DFT results

r2SCAN meta-GGA predicts that a neutral vacancy on the vanadium sublattice (v_V) in cubic VIr7 (Fm-3m) (simulation box of 32 atoms) has a density of states within about 0.4 eV of the Fermi energy of 0.810 states/eV per atom.
GGA-PBEsol gives N substituting for O (site 2 of 2) in Sc2VAlO6 (R3) (4.17% N) a density of states within about 0.4 eV of the Fermi energy of 0.319 states/eV per atom, a spin polarisation in the vicinity of the Fermi level of 99.84 %, a cell spin magnetic moment of 7 μ_B and a maximum local spin moment of 1.488 μ_B.
DFT-LDA gives trigonal Ti5Ge3 (P-31m) a density of states within about 0.4 eV of the Fermi energy of 0.771 states/eV per atom.
HSE06 hybrid DFT gives a neutral vacancy on the Pt sublattice (V_Pt) in tetragonal WPtCu (P4/nmm) (simulation box of 54 atoms) a density of states within about 0.4 eV of the Fermi energy of 0.314 states/eV per atom.
r2SCAN+rVV10 gives rhombohedral SnGe3Pb3C3 (R3m) a density of states within about 0.4 eV of the Fermi energy of 0.366 states/eV per atom.
r2SCAN meta-GGA gives rhombohedral Sr2Al3Sn (R-3m) a density of states within about 0.4 eV of the Fermi energy of 0.385 states/eV per atom.
HSE06 hybrid DFT gives a neutral Ga-on-Y antisite (Ga_Y) in tetragonal Y2Cu4GaAl3 (P-4m2) (simulation box of 30 atoms) a density of states within about 0.4 eV of the Fermi energy of 0.352 states/eV per atom.
r2SCAN+SOC predicts that a Zn substitutional on Pt (Zn_Pt) in orthorhombic CaPtGe (Imm2) (sublattice concentration 1/8) has a density of states within about 0.4 eV of the Fermi energy of 0.292 states/eV per atom.
WC gives L11 PtCu (R-3m) a density of states within about 0.4 eV of the Fermi energy of 0.559 states/eV per atom.
r2SCAN meta-GGA gives tetragonal TiAu2Sn (P4/mmm) a density of states within about 0.4 eV of the Fermi energy of 0.651 states/eV per atom.
HSE06 hybrid DFT predicts that a neutral vacancy on the Cu sublattice (V_Cu) (site 1 of 2) in hexagonal YbCu2 (P6_3/mmc) (simulation box of 36 atoms) (remark: doubtful) has a density of states within about 0.4 eV of the Fermi energy of 0.402 states/eV per atom.
rVV10 predicts that a neutral vacancy on the Pt sublattice (V_Pt) (next to 5 Se and 1 Te) in monoclinic Pt3SSe3Te2 (Cm) (simulation box of 27 atoms) (remark: doubtful: the average over energy may be far from the value at the Fermi level itself, and can even change the other way) has a density of states within about 0.4 eV of the Fermi energy of 0.331 states/eV per atom.
HSEsol gives rhombohedral W4Cr9 (R-3m) a density of states within about 0.4 eV of the Fermi energy of 0.683 states/eV per atom.
optB88-vdW predicts that trigonal TiSi4TaC6 (P3m1) has a density of states within about 0.4 eV of the Fermi energy of 0.179 states/eV per atom.
HSE06 hybrid DFT predicts that trigonal Ta3MoZn8 (P3m1) has a density of states within about 0.4 eV of the Fermi energy of 0.268 states/eV per atom.
DFT-LDA predicts that a Nb substitutional on Mo (Nb_Mo) in tetragonal WMoSn (I4/mmm) (sublattice concentration 1/10) has a density of states within about 0.4 eV of the Fermi energy of 0.433 states/eV per atom.